Calculated properties

* Mg3Sc2SiO8 (Cm): DD-r2SCANH calculated widest gap near the Fermi level 7.186 eV, calculated gap between filled and empty levels 7.186 eV
* orthorhombic MgSiO$_{3}$ perovskite: B1WC calculated widest gap near the Fermi level 7.765 eV, calculated gap between filled and empty levels 7.765 eV; vs observed: MgSiO3 (enstatite, Pbca): band gap = 8.8 eV (300 K, normal-incidence specular reflectance)
* monoclinic CdHg$_{4}$As$_{2}$I$_{4}$ (P2$_{1}$, #4): LDA calculated widest gap near the Fermi level 0.419 eV, calculated gap between filled and empty levels 0.419 eV
* MoPO4 (Cmcm): LC-ωPBE (remark: not the ground state) calculated widest gap near the Fermi level 8.386 eV, calculated gap between filled and empty levels 8.386 eV, largest spin moment on one atom 2.024 μB
* rhombohedral Sb$_{2}$Te$_{3}$ (R-3m, #166): HSE06+D3(BJ) calculated widest gap near the Fermi level 0.357 eV, calculated gap between filled and empty levels 0.357 eV; vs observed: band gap = 0.3 eV (300 K)
* PbN₃Cl (P2₁/m), S on the Cl site (S_Cl), 1 in 6: r²SCAN (remark: doubtful: the moment doesn't fit the electron count, so bands are partly filled on this k-mesh) calculated widest gap near the Fermi level 2.951 eV, calculated gap between filled and empty levels 0.000 eV
* rhombohedral CsYIn$_{2}$Cl$_{6}$ (R3, #146), Hg replacing In (HgIn) (site 2 of 2), sublattice concentration 1/6: HSE06 calculated widest gap near the Fermi level 2.825 eV, calculated gap between filled and empty levels 0.942 eV, net spin moment of the cell 1 μB, largest spin moment on one atom 0.434 μB
* InSbCl6 (P312): HSE06+D3(BJ) calculated widest gap near the Fermi level 3.701 eV, calculated gap between filled and empty levels 3.701 eV